Computed values

Task: estimate the RPBE//rev-vdW-DF2 result for the splitting of surface-bound SiH3OC(CH3)(CHC(CH3)(O)) into surface-bound SiH2OC(CH3)(CHC(CH3)(O)) and one H adatom on the CsCl-type RuSi(110) slab terminated by Ru and Si (remark: it probably has a faster way to split).
Answer: energy of the transition state relative to the gas-phase reactant 0.05 eV

Task: estimate the RPBE//rev-vdW-DF2 result for the reaction SiBr3Cl* → SiBr3* + Cl* on Si-terminated tetragonal WSi2(112).
Answer: energy of the transition state relative to the gas-phase reactant 1.00 eV

Task: estimate the r2SCAN+rVV10//rev-vdW-DF2 result for the surface reaction CO(ad) → C(ad) + O(ad) on Mo(110) with coadsorbed carbon at 8.9 atoms/nm² (cell cross-section 1.12 nm^2) (remark: the same calculation in rev-vdW-DF2 missed its lab check on clean surfaces' barriers; the layer has a lower arrangement that the search missed; the surface itself rearranges; the layer rearranges into a higher form than its reference, and a lower one may exist; may include a further rebuilding of the surface; any barrier to entering the layer is left out).
Answer: energy of the transition state relative to the gas-phase reactant -1.65 eV

Q: What does RPBE//rev-vdW-DF2 give for the reaction Ru(EtCp)(dmpd)* → Ru(dmpd)* + (EtCp)* on Ru(0001) precovered with 5.0 H per nm² (1.59 nm² cell, dmpd: 2,4-dimethylpentadienyl) (remark: the search may have missed a lower arrangement of the layer; any barrier to entering the layer is left out; DFT didn't follow the whole path; the saddle is mainly another motion than the bond's breaking)?
A: The energy of the transition state relative to the gas-phase reactant is 2.04 eV.